DFT results

Compound & Symmetry & Method & Result \\
\hline
tetragonal K$_2$SeI$_2$Br$_4$ & I4/m & r2SCAN+rVV10 & number of 3p electrons per potassium atom in filled states 6.0; mean energy of the filled potassium 3p states measured from the valence band edge -12.44 eV; number of 4p electrons per selenium atom in filled states 3.3; number of 5p electrons per iodine atom in filled states 5.3; mean energy of the filled iodine 5p states measured from the valence band edge -1.04 eV; number of 4p electrons per bromine atom in filled states 5.4 \\
monoclinic Sc$_4$Zr$_2$Ge$_3$C$_3$ & C2/c & r2SCAN & number of 2p electrons per carbon atom in filled states 3.4; barycentre of the filled part of the C 2p band referenced to the Fermi energy -2.46 eV \\
HfTi2Ni2Pd2As4 & Pm & r2SCAN & number of 5d electrons per hafnium atom in filled states 3.0; barycentre of the filled part of the Hf 5d band referenced to the Fermi energy -3.38 eV; number of 3d electrons per titanium atom in filled states 3.0; barycentre of the filled part of the Ti 3d band referenced to the Fermi energy -2.36 eV; number of 3d electrons per nickel atom in filled states 8.9; barycentre of the filled part of the Ni 3d band referenced to the Fermi energy -2.25 eV \\
rhombohedral MgTi$_2$(PO$_4$)$_3$ & R$\bar{3}$c & r2SCAN+U & number of 3d electrons per titanium atom in filled states 2.0; mean energy of the filled titanium 3d states measured from the valence band edge -5.22 eV; number of 3p electrons per phosphorus atom in filled states 1.0; mean energy of the filled phosphorus 3p states measured from the valence band edge -7.99 eV; number of 2p electrons per oxygen atom in filled states 5.1; mean energy of the filled oxygen 2p states measured from the valence band edge -5.70 eV \\
orthorhombic CaIrIn$_3$Ga & Pmma & r2SCAN & number of 5d electrons per iridium atom in filled states 8.2; barycentre of the filled part of the Ir 5d band referenced to the Fermi energy -2.88 eV; number of 5s electrons per indium atom in filled states 1.1; barycentre of the filled part of the In 5s band referenced to the Fermi energy -5.95 eV; number of 5p electrons per indium atom in filled states 2.2; barycentre of the filled part of the In 5p band referenced to the Fermi energy -3.31 eV \\
monoclinic BaGaWO$_5$ & C2/c & r2SCAN+U & number of 5p electrons per barium atom in filled states 5.9; mean energy of the filled barium 5p states measured from the valence band edge -12.07 eV; number of 4s electrons per gallium atom in filled states 0.5; mean energy of the filled gallium 4s states measured from the valence band edge -7.74 eV; number of 4p electrons per gallium atom in filled states 0.7; mean energy of the filled gallium 4p states measured from the valence band edge -5.39 eV \\
triclinic Au$_7$Al$_2$Sn$_2$ & P$\bar{1}$ & r2SCAN & number of 5p electrons per tin atom in filled states 2.6; barycentre of the filled part of the Sn 5p band referenced to the Fermi energy -3.60 eV \\
HfZr2Ni3PdAs4 & Pm & r2SCAN & number of 4d electrons per palladium atom in filled states 9.1; barycentre of the filled part of the Pd 4d band referenced to the Fermi energy -4.17 eV; number of 4s electrons per arsenic atom in filled states 1.5; barycentre of the filled part of the As 4s band referenced to the Fermi energy -12.19 eV; number of 4p electrons per arsenic atom in filled states 3.8; barycentre of the filled part of the As 4p band referenced to the Fermi energy -4.34 eV \\
tetragonal NaH$_4$F$_5$ & I4$_1$/a & r2SCAN & number of 1s electrons per hydrogen atom in filled states 0.3; mean energy of the filled hydrogen 1s states measured from the valence band edge -4.58 eV; number of 2p electrons per fluorine atom in filled states 5.6; mean energy of the filled fluorine 2p states measured from the valence band edge -1.23 eV \\
monoclinic Rb$_3$Ce$_2$ZrS$_6$ & C2/m & r2SCAN+rVV10 & number of 3p electrons per sulfur atom in filled states 4.8; barycentre of the filled part of the S 3p band referenced to the Fermi energy -3.96 eV \\
BaBr$_4$Co & I4$_1$/amd & r2SCAN+U+rVV10 & number of 5p electrons per barium atom in filled states 6.0; mean energy of the filled barium 5p states measured from the valence band edge -11.27 eV; number of 3d electrons per cobalt atom in filled states 7.3; mean energy of the filled cobalt 3d states measured from the valence band edge -2.99 eV; number of 4p electrons per bromine atom in filled states 5.7; mean energy of the filled bromine 4p states measured from the valence band edge -1.25 eV \\
monoclinic Sc$_6$Ge$_2$TeS$_3$ & C2/m & r2SCAN & number of 3d electrons per scandium atom in filled states 1.9; barycentre of the filled part of the Sc 3d band referenced to the Fermi energy -2.90 eV; number of 4s electrons per germanium atom in filled states 1.4; barycentre of the filled part of the Ge 4s band referenced to the Fermi energy -8.58 eV; number of 4p electrons per germanium atom in filled states 3.4; barycentre of the filled part of the Ge 4p band referenced to the Fermi energy -2.06 eV \\
tetragonal CaPd$_2$Ag & P4/mmm & r2SCAN & number of 4d electrons per palladium atom in filled states 9.6; barycentre of the filled part of the Pd 4d band referenced to the Fermi energy -2.36 eV; number of 4d electrons per silver atom in filled states 9.9; barycentre of the filled part of the Ag 4d band referenced to the Fermi energy -4.73 eV \\
monoclinic Ca$_3$Mg$_2$Al$_4$ & C2/m & r2SCAN & number of 3p electrons per aluminum atom in filled states 3.0; barycentre of the filled part of the Al 3p band referenced to the Fermi energy -2.06 eV \\
hexagonal Y$_3$Mg$_3$PdPtCu & P$\bar{6}$ & r2SCAN & number of 4d electrons per yttrium atom in filled states 2.2; barycentre of the filled part of the Y 4d band referenced to the Fermi energy -2.09 eV; number of 4d electrons per palladium atom in filled states 9.4; barycentre of the filled part of the Pd 4d band referenced to the Fermi energy -3.38 eV; number of 5d electrons per platinum atom in filled states 9.1; barycentre of the filled part of the Pt 5d band referenced to the Fermi energy -3.60 eV \\
Ti9W4Co & P63/mmc & r2SCAN & number of 3d electrons per titanium atom in filled states 2.8; barycentre of the filled part of the Ti 3d band referenced to the Fermi energy -1.30 eV; number of 5d electrons per tungsten atom in filled states 5.2; barycentre of the filled part of the W 5d band referenced to the Fermi energy -2.26 eV; number of 3d electrons per cobalt atom in filled states 7.9; barycentre of the filled part of the Co 3d band referenced to the Fermi energy -2.23 eV \\
orthorhombic RbCu$_2$Br$_2$Cl & Cmcm & r2SCAN+rVV10 & number of 3p electrons per chlorine atom in filled states 5.6; mean energy of the filled chlorine 3p states measured from the valence band edge -4.62 eV \\
cubic CaCu$_3$Sn$_4$O$_{12}$ & Im$\bar{3}$ & r2SCAN & number of 2p electrons per oxygen atom in filled states 5.1; mean energy of the filled oxygen 2p states measured from the valence band edge -3.19 eV \\
orthorhombic Y$_5$MgAg$_6$ & Immm & r2SCAN & number of 4d electrons per yttrium atom in filled states 2.2; barycentre of the filled part of the Y 4d band referenced to the Fermi energy -1.91 eV; number of 4d electrons per silver atom in filled states 9.7; barycentre of the filled part of the Ag 4d band referenced to the Fermi energy -5.22 eV \\
hexagonal Mn$_4$ZnC$_2$As & P$\bar{6}$m2 & r2SCAN & number of 3d electrons per manganese atom in filled states 5.7; barycentre of the filled part of the Mn 3d band referenced to the Fermi energy -2.82 eV; number of 3d electrons per zinc atom in filled states 10; barycentre of the filled part of the Zn 3d band referenced to the Fermi energy -7.22 eV; number of 2p electrons per carbon atom in filled states 3.5; barycentre of the filled part of the C 2p band referenced to the Fermi energy -5.03 eV \\
La3GeC & Pmc21 & r2SCAN & number of 5d electrons per lanthanum atom in filled states 2.0; number of 4f electrons per lanthanum atom in filled states 0.2; barycentre of the filled part of the La 4f band referenced to the Fermi energy -1.48 eV; number of 4s electrons per germanium atom in filled states 1.5; barycentre of the filled part of the Ge 4s band referenced to the Fermi energy -7.86 eV; number of 4p electrons per germanium atom in filled states 3.1 \\
triclinic Ca$_3$LaCr$_2$Ti$_2$O$_{12}$ & P1 & r2SCAN+U & number of 3d electrons per titanium atom in filled states 1.9; mean energy of the filled titanium 3d states measured from the valence band edge -4.03 eV; number of 2p electrons per oxygen atom in filled states 5.0; mean energy of the filled oxygen 2p states measured from the valence band edge -3.10 eV \\
tetragonal Nb$_2$RuAu & P4/mmm & r2SCAN & number of 4d electrons per niobium atom in filled states 4.2; barycentre of the filled part of the Nb 4d band referenced to the Fermi energy -2.27 eV; number of 4d electrons per ruthenium atom in filled states 7.3; barycentre of the filled part of the Ru 4d band referenced to the Fermi energy -2.31 eV; number of 5d electrons per gold atom in filled states 9.4; barycentre of the filled part of the Au 5d band referenced to the Fermi energy -5.69 eV \\
monoclinic Li$_6$CoFe(CO$_3$)$_2$(PO$_4$)$_2$ & Pm & r2SCAN+U & number of 3p electrons per phosphorus atom in filled states 1.1; mean energy of the filled phosphorus 3p states measured from the valence band edge -6.97 eV; number of 2p electrons per oxygen atom in filled states 5.0; mean energy of the filled oxygen 2p states measured from the valence band edge -4.71 eV \\